Calculated properties

Q: What does r²SCAN give for a neutral Cr-on-Pd antisite in L12 CrPd3 (Pm-3m) (32-atom cell, Cr-rich)?
A: The formation energy is -0.1 eV.

Q: What does GGA-PBEsol give for neutral antisite Ge on the Cu sublattice (site 2 of 2) in Cu3GeLa2 (No. 69) (36-atom cell, from the pure elements)?
A: The formation energy is -1.3 eV.